DFT results

compound & space group & system & functional & remark & defect formation energy [eV] \\
\hline
monoclinic Mg$_{5}$ZnO$_{6}$ & Cm, monoclinic & neutral v$_{\mathrm{Mg}}$ (site 4 of 5), 36-atom supercell, referenced to the pure elements & PBEsol & - & 8.2 \\
trigonal SnSi$_{2}$Ge$_{3}$ & P3m1, trigonal & neutral Ge$_{\mathrm{Si}}$ (site 1 of 2), 24-atom supercell, referenced to the pure elements & PBEsol & - & -0.1 \\
GeIn$_{2}$Te$_{4}$ & - & neutral v$_{\mathrm{In}}$ in a sheet, 28-atom supercell, referenced to the pure elements & r2SCAN & - & 2.4 \\
Mg3Sb2 & P-3m1 & neutral F interstitial, 30-atom cell, Mg-rich & PBEsol & - & -3.4 \\
cubic Hf$_{4}$C$_{3}$N & Pm$\bar{3}$m, cubic & neutral N$_{\mathrm{C}}$, 32-atom supercell, referenced to the pure elements & r2SCAN & - & -1.9 \\
tetragonal OsAl$_{2}$ & I4/mmm, tetragonal & neutral O$_{\mathrm{i}}$, in-plane strain: -1.6% biaxial, plane: (001), cell size: 27 atoms, μ_Os at the Os-rich limit & MACE-MPA-0+D3(BJ) (machine-learned potential) & - & -0.4 \\
Ti3Mo3Al2C4 & P3m1 & neutral Ti vacancy (site 2 of 3), 48-atom cell, from the pure elements & SevenNet-l3i5 (machine-learned potential) & - & 3.5 \\
monoclinic YGaSc$_{4}$N$_{6}$ & P2/m, monoclinic & neutral v$_{\mathrm{Sc}}$ (site 2 of 2), 24-atom supercell, referenced to the pure elements & PBE & - & 9.4 \\
WMoN2 & P3m1 & neutral N vacancy (site 3 of 4), 32-atom cell, from the pure elements & PW91 & doubtful: it includes the strain energy of another functional's geometry & 1.5 \\
GaP & - & neutral v$_{\mathrm{Ga}}$, 32-site supercell, μ_Ga at the Ga-rich limit & PBEsol & - & 4.4 \\
β-MoGe$_{2}$ & - & neutral C$_{\mathrm{i}}$, 27-site supercell, μ_Ge at the Ge-rich limit & r2SCAN & doubtful: it includes the strain energy of another functional's geometry & 3.5 \\
rhombohedral InGaNAs & R3m, rhombohedral & neutral v$_{\mathrm{In}}$, 28-atom supercell, referenced to the pure elements & PBE+D3 & doubtful: it includes the strain energy of another functional's geometry & -2.5 \\
rhombohedral GeSb$_{2}$Te$_{4}$ & R3m, rhombohedral & neutral v$_{\mathrm{Sb}}$ (site 2 of 2), 28-atom supercell, referenced to the pure elements & MACE-MPA-0 (machine-learned potential) & doubtful: it includes the strain energy of another functional's geometry & 0.4 \\
orthorhombic Hf$_{4}$CN$_{3}$ & Cmmm, orthorhombic & neutral v$_{\mathrm{Hf}}$ (next to 1 C and 5 N), 32-atom supercell, referenced to the pure elements & LDA & doubtful: it includes the strain energy of another functional's geometry & 3.9 \\
cubic LaAg$_{2}$ & Fd$\bar{3}$m, cubic & neutral Ag$_{\mathrm{i}}$, 24-site supercell, μ_Ag at the Ag-rich limit & PBEsol & - & 1.2 \\
Zn4GeSiO8 & I-4 & neutral Si interstitial, 28-atom cell, from the pure elements & vdW-DF2 & doubtful: it includes the strain energy of another functional's geometry & 2.6 \\
rhombohedral Cd$_{3}$HgSe$_{4}$ & R3m, rhombohedral & neutral v$_{\mathrm{Hg}}$, 32-atom supercell, referenced to the pure elements & PBEsol & - & 2.3 \\
orthorhombic SiGeO$_{4}$ & Cmmm, orthorhombic & neutral v$_{\mathrm{O}}$ (next to 2 Ge and 1 Si), 24-atom supercell, referenced to the pure elements & PBE & - & 4.4 \\
orthorhombic InS & - & neutral v$_{\mathrm{In}}$, 32-site supercell, μ_In at the In-rich limit & PBE & doubtful: it includes the strain energy of another functional's geometry & 3.0 \\
tetragonal TaNbCo$_{6}$ & P4/mmm, tetragonal & neutral v$_{\mathrm{Co}}$ (next to 8 Co and 4 Nb), 32-atom supercell, referenced to the pure elements & r2SCAN+rVV10 & doubtful: it includes the strain energy of another functional's geometry & 2.1 \\
tetragonal NaAuF$_{4}$ & I4/mcm, tetragonal & neutral Na$_{\mathrm{i}}$, 24-atom supercell, referenced to the pure elements & r2SCAN & doubtful: it includes the strain energy of another functional's geometry & -2.5 \\
cubic Al$_{3}$InN$_{4}$ & Pm$\bar{3}$m, cubic & neutral v$_{\mathrm{Al}}$, 32-atom supercell, referenced to the pure elements & PBE & - & 4.9 \\
Zr2GaBiTe2 & P-4m2 & neutral Ga-on-Te antisite, 24-atom cell, from the pure elements & PET-MAD-S 1.6 (machine-learned potential) & - & 1.5 \\
trigonal Se & P3$_{2}$21, trigonal & neutral H$_{\mathrm{i}}$, 27-atom supercell, referenced to the pure elements & PET-OMat-S+D3(BJ) (machine-learned potential) & - & 0.8 \\